wurtzite AlN, O_N-Ga_Al associate, charge 0, spin 1/2, about Cs symmetry, nucleus: Al with 4 N at 1.87 to 1.90 Å, 6.27 Å from the atom with the most spin, mean of 2 alike / r2SCAN on HSE06 geometries (remark: this charge is never the stable one) / e²qQ/h of ²⁷Al 2.17 MHz / Voronoi atomic spin population ρ 0.002 electrons